When the gas-phase formation of Ru(SiHCl2)F4 and HF from RuF5 and SiH2Cl2 by silylation is calculated with ωB97M-V//ωB97X-D3(BJ) (remark: not checked against measurements; a species has a lower, rearranged form), the ΔH of reaction at 298 K is -177.6 kJ mol⁻¹, the molar Gibbs energy change on reaction at 100 °C and a pressure of 1 bar is -173.9 kJ mol⁻¹, the molar Gibbs energy change on reaction at 200 °C and a pressure of 1 bar is -171.9 kJ mol⁻¹, the molar Gibbs energy change on reaction at 300 °C and a pressure of 1 bar is -170.0 kJ mol⁻¹ and the molar Gibbs energy change on reaction at 400 °C and a pressure of 1 bar is -167.9 kJ mol⁻¹.
We ran DD-PBE0 + transition-state theory with r²SCAN prefactors on H_i defect in amorphous In-W oxide, cation ratio In:W = 5:1 (165-atom supercell, sample 4) (remark: a learned potential made the glass; the activation energy is too high, to judge by measurements on In-Ga-Zn oxides) and found that its activation energy of the defect's diffusivity at charge +1, 100 to 400 °C is 1.31 eV and its log10 of the diffusion pre-exponential factor D0 in cm²/s, charge state +1, 100 to 400 °C is -1.6.
We ran r²SCAN+rVV10 on SiH3(NMe2) adsorbed on bare Re(0001) (associative (non-dissociative) adsorption at 0.95 nm⁻²) and found that its adsorbate charge state from Bader charge analysis (net charge, electron gain negative) is -0.28 e and its adsorbate-induced work-function shift, Δφ is -0.88 eV.
When an α-In2Se3-type monolayer of Al2SSe2 (S-Al-Se-Al-Se from the bottom) (relaxed from a polar start, fourfold metal below and sixfold above) is calculated with r²SCAN (remark: not checked against measurements; another form is lower than the polar one), the valence band maximum with respect to the top-surface vacuum level is -6.701 eV and the CBM vs. vacuum (top surface) is -5.077 eV.
When a titanium interstitial in trigonal Te is calculated with DD-RSH-CAM (remark: an unsure finite-size correction; a lower state may be missing; spin-orbit coupling matters here, and is left out; less sure for a partly filled d or f shell; this method missed its lab check), the (2+/+) defect level below the bottom of the conduction band is 0.10 eV.
We ran r²SCAN on HSE06 geometries on the cadmium–hydrogen complex (Cd_Ga–H_i) in 3C-GaP (charge -1, spin 1/2, about C3v symmetry, nucleus: Ga with 4 P at 2.36 to 2.37 Å, 2.97 Å from the atom with the most spin, mean of 3 alike) (remark: this charge is never the stable one; the isotropic part lacks core polarization; in a test radical the isotropic part was over 25% off the all-electron value) and found that its ⁶⁹Ga isotropic hyperfine coupling is 35.8 MHz and its Ga-69 dipolar hyperfine constant A_dip (A∥ = A_iso + 2A_dip) is 0.32 MHz.
When a surface Zr atom (bonded to 6 O, and to N of the adsorbate; 1.6 Å below the adsorbate-free surface's top heavy atom) beside intact adsorbed N2H4 on OH-terminated m-ZrO2(-111) (4.5 bridging OH nm⁻²) (adsorbate coverage of 0.75 per nm²) is calculated with r²SCAN on r²SCAN+rVV10 geometries, the initial-state Bader charge of Zr (no core hole) is 2.65 e and the Q_Bader of Zr (final state, incl. core-hole charge) is 2.70 e.
We ran RPBE//rev-vdW-DF2 on HCHO adsorbed on Mo(110) precovered with 12.5 CO per nm² (1.12 nm² cell) (remark: the same calculation in rev-vdW-DF2 missed its lab check on clean surfaces) and found that its ΔE_ads (negative for stable adsorption) is 0.71 eV and its change in E_ads with respect to the pristine surface (positive = less strongly bound) is 2.27 eV.
When the reaction Rh(acac)(cod)* + O* → Rh(cyclo[CCH2CH2CHCHCH2CH2CH])(acac)* + OH* on Rh(211) (acac: acetylacetonate, cod: 1,5-cyclooctadiene) is calculated with optB88-vdW//rev-vdW-DF2 (remark: the same calculation in rev-vdW-DF2 missed its lab check), the ETS − EIS, with the reactants adsorbed separately as the initial state is 1.27 eV.
We ran rev-vdW-DF2 on an ordered monolayer of the phosphonic acid C12H27O3P (R-PO(OH)2 → RPO3H* + ½ H2, R = dodecyl) on bare RuAl(110) (3.99 molecules per nm², 1 per cell) (remark: this kind of calculation missed its lab check; r2SCAN+rVV10's magnetism here may be an artefact; such tilts were far too large) and found that its tilt angle of the tails relative to the surface normal is 45 deg.
We ran r²SCAN with HSE06 band edges on rhodium incorporated on the zinc sublattice in cubic ZnS (remark: such peaks were too low in GaN) and found that its emission peak energy for radiative hole capture in charge state -1 is 1.98 eV.
When B on Si's site near the interface of Si4O5N2 on Si(001) (7.7 Å into the Si from interface 1) is calculated with HISS (remark: one site in one model; shallow levels aren't counted), the stable charge state throughout the Si band gap is -1 e.